Task: estimate the r2SCAN result for interstitial H at the metastable form of the coincidence interface of Al3Sc(111) with N-terminated wurtzite AlN(000-1) (most stable site, one solute atom per 1.16 nm², matched at 4:13 surface cells, rotated by 13.9°, AlN strained by 3.2% and 3.2%) (remark: an idealized interface, with no sites tried inside the AlN; the clean interface may be only metastable).
Answer: minimum H-Sc distance from the solute 1.95 angstrom, minimum H-N distance from the solute 2.60 angstrom, Bader charge of the H solute -0.73 e and volume of the Voronoi polyhedron around the H solute 11.9 Å3